First-principles data

Calculations on gaseous MoH3Cl2 with ωB97X-D3(BJ) yield a μ of 0.46 D. Calculations on gaseous SiBr2(CH3)2 with ωB97X-D3(BJ) yield a μ of 2.55 D. With rev-vdW-DF2, we obtain for gaseous Mg(C14H29N2Si)2 (C14H29N2Si has SMILES C[Si](C)(CN1CCCCC1)[N-]C1CCCCC1) (from the crystalline phase in P2/c with Z_prim = 4) a μ of 3.86 D and a Mg-N bond length (avg.) of 2.123 Å. Calculations on gaseous RhH(GeH3)(MeCp) with ωB97X-D3(BJ) (remark: a species has a lower, rearranged form; a species has a lower isomer) yield a μ of 3.64 D. Calculations on gaseous Ca(C9H18N)2(tmeda) (C9H18N has SMILES CC1(C)CCCC(C)(C)[N-]1) (from the crystal with space group C2/c, 2 formula units per primitive cell) with rev-vdW-DF2 yield a μ of 8.02 D and a Ca-N bond length (avg.) of 2.473 Å. Calculations on gaseous Ni(CH3)2 with ωB97X-D3(BJ) (remark: a ground state's spin is unsure) yield a μ of 1.39 D. With rev-vdW-DF2, we obtain for gaseous ZnC7H17N3, the monomer of Zn3(C5H12N3)3(Et)3 (C5H12N3 has SMILES CN(C)C(=[N-])N(C)C) (from the crystal with space group P-1, 2 formula units per primitive cell) a μ of 2.00 D. With rev-vdW-DF2, we obtain for gaseous Fe(C8H10O4)(CO)3 (C8H10O4 has SMILES C=C(C(=C)C(=O)OC)C(=O)OC) (from the crystalline phase in P21/c with Z_prim = 4) a μ of 4.03 D, a lowest harmonic frequency of 31 cm⁻¹ and a Fe-C bond length (avg.) of 1.947 Å. Calculations on gaseous SiH3NHC(CH3)3 with ωB97X-D3(BJ) yield a μ of 1.41 D. With ωB97X-D3(BJ), we obtain for gaseous Ru(CH3)2F3 a μ of 4.27 D. With rev-vdW-DF2, we obtain for gaseous W(C9H14Si)2 (C9H14Si has SMILES C[Si](C)(C)c1ccccc1) (from the crystal with space group P212121, 4 formula units per primitive cell, hypothetical packing copied from the Cr analogue) a μ of 0.20 D and a W-C bond length (avg.) of 2.283 Å. With ωB97X-D3(BJ), we obtain for gaseous RhH(C2H4)2(CH3O)(acac) (acac: acetylacetonate) a μ of 3.13 D.